Calculated properties

Cl on N's site beside Cl on N's site in free-standing monolayer h-BN was studied in rev-vdW-DF2 (remark: the same atoms are lower as another defect; such values missed their lab check), where its transition level above valence band (0/-1) equals 3.81 eV and its transition level relative to the vacuum level (0/-1) equals -2.17 eV.

A pair made of a W-on-Hf substitution and a La-on-Hf substitution in HZO (HfZrO4) (#7) (atomically ordered alloy, global-minimum geometry for each charge state q) was studied in DFT (r2SCAN) (remark: its two charges lie on unlike sites or axes; not checked against measurements), where its transition level above valence band (0/-1) equals 3.03 eV, its pressure coefficient of the transition level's height above the valence band (0/-1) equals 12 meV/GPa and its pressure coefficient of the transition level's depth below the conduction band (0/-1) equals 1 meV/GPa.

Within hybrid DFT (HSE06), a vacancy of O next to a vacancy of O in monoclinic HfO2 (P21/c) (on the O site with 3 Hf neighbours at a mean 2.08 Å and the O site with 3 Hf neighbours at a mean 2.08 Å, net spin 1 μB at charge +3 and 0 μB at charge +2) (remark: the pair isn't bound at some charges) is found to have a transition level above valence band (+3/+2) of 3.32 eV and a transition level below conduction band (+3/+2) of 2.40 eV.

A Gd-on-Mg substitution in MgZnO2 (#26) (ordered alloy) was studied in DD-RSH-CAM + a hydrogenic model with r2SCAN's band mass (remark: the host's gap may be too wide; this method missed its lab check; 4f levels left out), where its transition level above valence band (+1/0) equals 5.65 eV and its transition level below conduction band (+1/0) equals 0.08 eV.

A Pt-on-Al substitution in Al7BN8 (#8) (alloy with ordered site occupancy, 4b crystallographic site with 4 adjacent nitrogen atoms, 1.90 Å away on average) was studied in hybrid DFT (HSE06) (remark: spin-orbit coupling matters here, and is left out; less sure for a partly filled d or f shell; a charge may not be stable; the host's gap may be too narrow), where its transition level above valence band (-1/-2) equals 3.32 eV, its transition level below conduction band (-1/-2) equals 1.73 eV, its transition level above valence band (-2/-3) equals 3.45 eV and its transition level below conduction band (-2/-3) equals 1.60 eV.

Tc on Zn's site in wurtzite ZnO (P63mc) (net spin 2 μB at charge +3 and 1 μB at charge +2) was studied in hybrid DFT (HSE06) (remark: the spin is unsure), where its transition level above valence band (+3/+2) equals 1.31 eV and its transition level below conduction band (+3/+2) equals 1.23 eV.

Mn on Ga's site next to a vacancy of N in wurtzite GaN (P63mc) (net spin 5 μB at charge 0 and 4 μB at charge -1) was studied in hybrid DFT (HSE06), where its transition level above valence band (0/-1) equals 3.08 eV and its transition level below conduction band (0/-1) equals 0.13 eV.

Within HISS, a pair made of a vacant O site and a Mg-on-Si substitution in α-quartz silica (total magnetization (μB): 1 for q = -1, 0 for q = -2, metastable minimum for q = -2) (remark: this method missed its lab check) is found to have a transition level above valence band (-1/-2) of 6.14 eV and a transition level below conduction band (-1/-2) of 2.83 eV.

A Fe-on-Si substitution in 4H-silicon carbide (at the h site of Si, total magnetic moment 4 μ_B for q = 0 and 5 μ_B for q = -1) was studied in DFT (r2SCAN) (remark: this method missed its lab check), where its transition level above valence band (0/-1) equals 0.84 eV and its transition level below conduction band (0/-1) equals 1.77 eV.

Within hybrid DFT (HSE06), H on P's site in GaAl3P4 (P-43m) (an ordered alloy) (remark: a charge may not be stable) is found to have a transition level above valence band (0/-1) of 2.16 eV, a transition level below conduction band (0/-1) of 0.15 eV, a transition level above valence band (-1/-2) of 2.20 eV and a transition level below conduction band (-1/-2) of 0.11 eV.

Within DD-RSH-CAM, a Mn-on-Ce substitution in ceria (CeO2) (remark: less sure for a partly filled d or f shell; r2SCAN misplaces the host's 4f levels; this method missed its lab check) is found to have a transition level above valence band (+2/0) of 1.19 eV, a transition level below conduction band (+2/0) of 3.95 eV, a transition level above valence band (0/-1) of 1.21 eV and a transition level below conduction band (0/-1) of 3.92 eV.

Within DD-RSH-CAM, Ag on Zr's site in ZrO2 (P42/nmc) (remark: less sure for a partly filled d or f shell) is found to have a transition level above valence band (+1/-2) of 2.28 eV and a transition level below conduction band (+1/-2) of 4.35 eV.

Within DD-r2SCAN, P on Ge's site next to Sb on Ge's site in diamond-cubic Ge (Fd-3m) (net spin 0 μB at charge +2 and 1 μB at charge +1) (remark: one charge is never the lowest (negative U); the pair isn't bound at some charges) is found to have a transition level above valence band (+2/+1) of 0.38 eV and a transition level below conduction band (+2/+1) of 0.32 eV.

A pair made of a Zr-on-Y substitution and a Zr-on-Y substitution in C-type yttrium oxide (lowest-energy structure taken separately for each charge) was studied in hybrid DFT (HSE06) (remark: the pair may not be bound; not checked against measurements), where its transition level above valence band (+2/0) equals 4.85 eV, its pressure coefficient of the transition level's height above the valence band (+2/0) equals 15 meV/GPa and its pressure coefficient of the transition level's depth below the conduction band (+2/0) equals 14 meV/GPa.

B_i (intralayer) in free-standing monolayer 1T-SnS2 was studied in dielectric-dependent range-separated hybrid r2SCAN (remark: the defect holds the carrier little better than the perfect sheet does; a charge is only barely stable; such values missed their lab check), where its transition level above valence band (+2/+1) equals 0.67 eV, its transition level below conduction band (+2/+1) equals 2.92 eV and its transition level relative to the vacuum level (+2/+1) equals -7.36 eV.

Within G₀W₀@r2SCAN + r2SCAN relaxation energies, a Re-on-Al substitution in YAG (YAG) (#230) (site 16a, first coordination shell 6 × O, average site–O distance 1.92 Å) (remark: spin-orbit coupling matters here, and is left out; less sure for a partly filled d or f shell; an unsure finite-size correction; the carriers may be the host's own; a charge may not be stable; the host's gap may be too narrow; not converged with the cell's size; not checked against measurements) is found to have a transition level above valence band (+4/+3) of 0.84 eV.

K on Si's site in HfSiO4 (I41/amd) was studied in hybrid DFT (HSE06) (remark: a charge may not be stable; the host's gap may be too narrow), where its transition level above valence band (+1/0) equals 2.41 eV, its transition level below conduction band (+1/0) equals 4.84 eV, its transition level above valence band (0/-1) equals 2.50 eV and its transition level below conduction band (0/-1) equals 4.74 eV.

substitutional phosphorus on the selenium sublattice of an unsupported 2H-WSe2 monolayer at 2% tensile biaxial strain was studied in r2SCAN+rVV10 (remark: such values missed their lab check), where its transition level above valence band (0/-1) equals 0.59 eV, its transition level below conduction band (0/-1) equals 0.87 eV and its transition level relative to the vacuum level (0/-1) equals -4.85 eV.

A Mo-on-Si substitution in zircon (ZrSiO4) was studied in r2SCAN with HSE06 band edges (remark: less sure for a partly filled d or f shell; a charge may not be stable; an unsure finite-size correction; the carriers may be the host's own; the host's gap may be too narrow), where its transition level above valence band (-3/-4) equals 6.26 eV and its transition level below conduction band (-3/-4) equals 0.18 eV.

A B-on-N substitution in InAl7N8 (#8) (alloy with ordered site occupancy, 2a crystallographic site with 4 adjacent aluminum atoms, 1.94 Å away on average) was studied in hybrid DFT (HSE06) (remark: a charge may not be stable; an unsure finite-size correction; the host's gap may be too narrow), where its transition level above valence band (+6/+4) equals 0.30 eV and its transition level below conduction band (+6/+4) equals 4.24 eV.

Au on Li's site in ferroelectric LiNbO3 (R3c) was studied in G₀W₀@r2SCAN + r2SCAN relaxation energies (remark: spin-orbit coupling matters here, and is left out; less sure for a partly filled d or f shell; the host's gap is unsure; not converged with the cell's size; not checked against measurements), where its transition level above valence band (+2/0) equals 2.42 eV.

interstitially incorporated Ag in amorphous ZrSiO4 (energetically preferred site of each cell, arithmetic mean over cells) was studied in HSE06 on r2SCAN geometries (remark: not checked against measurements; a learned potential made the glass; a charge between them is left out, as it didn't stay on the guest), where its transition level above valence band (+1/-1) equals 4.51 eV.

A pair made of interstitial O and an O-on-N substitution in beta-silicon nitride (N site with 3 Si ligands, mean bond length 1.73 Å, net spin moment 1 μB when the charge is 0 and 0 μB when it is -1) was studied in DD-r2SCAN, where its transition level above valence band (0/-1) equals 1.92 eV and its transition level below conduction band (0/-1) equals 5.03 eV.

Ga on Si's site next to Ga on Si's site in diamond cubic Si (Fd-3m) (net spin 1 μB at charge -1 and 0 μB at charge -2) was studied in DFT (r2SCAN) (remark: the pair isn't bound at some charges; this method missed its lab check), where its transition level above valence band (-1/-2) equals 0.67 eV and its transition level below conduction band (-1/-2) equals 0.10 eV.